According to optB86b-vdW, cubic HgPdMgLi in F-43m has a volume of 16.9 Å³/atom.
At the PBE level, trigonal Ti3CN2 in P-3m1 (+0.8% biaxial strain in the (0001) plane) shows a density of states within about 0.2 eV of the Fermi level of 0.398 states/eV per atom, an energy relative to the unstrained cell of 2.041 meV/atom and a mean in-plane stress, positive in tension of 4.394 GPa.
According to PBE, rhombohedral GaInS3 in R-3 (-0.75% uniaxial strain along [0001]) has a volume of 20.7 Å³/atom.
According to r2SCAN, B2 NbRu in Pm-3m has a density of 10.21 g/cm³, a mean distance to the nearest neighbour of 2.736 Å, a lattice constant a of 3.159 Å and a mean distance from the Nb site to its 8 nearest neighbours of 2.736 Å. When NbRu (Pm-3m) is measured, a = 3.176 Å (β austenite, B2, high-temperature phase).
According to PBE+D3(BJ), monoclinic PtTaAs2Cl2 in Pm has a density of states within about 0.2 eV of the Fermi level of 0.287 states/eV per atom.
At the PBEsol level, rhombohedral CrAgSSe in R3m (+1.5% uniaxial strain along [0001], other dimensions held) shows a magnetic moment of 0.75 μB/atom.
According to PET-MAD-S 1.6 (machine-learned potential), a 2D slab of ZnSnSSe (+2% uniaxial strain in its plane, at right angles to a shortest lattice vector) (remark: doubtful: it relaxed to a cell whose proportions differ from the given one's by over 8%) has an energy relative to the unstrained cell of 0.368 meV/atom and a uniaxial stress, positive in tension of 0.107 N/m.
At the r2SCAN level, NaCl-type VH shows a volume of 7.6 Å³/atom.
According to HSE06@PBE, a 2D slab of Sb2Te2Se (+2% biaxial strain in its plane) has an electron affinity of 4.10 eV.
According to Tersoff (force field), Ge2Si in I-4m2 has a lowest optical phonon at the zone centre (negative if imaginary) of 136.6 cm⁻¹.
At the LDA level, monoclinic Mo3WS8 in Pm shows a volume of 17.2 Å³/atom.
According to PBE, orthorhombic Hg2CoHf3Y3 in Amm2 (-0.8% uniaxial strain along [010]) has a density of states within about 0.2 eV of the Fermi level of 1.264 states/eV per atom.